* Na6ZnO4 (P63mc): r2SCAN mean linear thermal expansion at 300 K in the full quasi-harmonic approximation by r2SCAN 21.8 10⁻⁶/K, share of the positive part of the expansion at 300 K that modes with a negative Grüneisen parameter cancel, by r2SCAN 0.00 %, mismatch between 17 × 10⁻⁶/K and the mean linear thermal expansion at 300 K by r2SCAN 2.9 10⁻⁶/K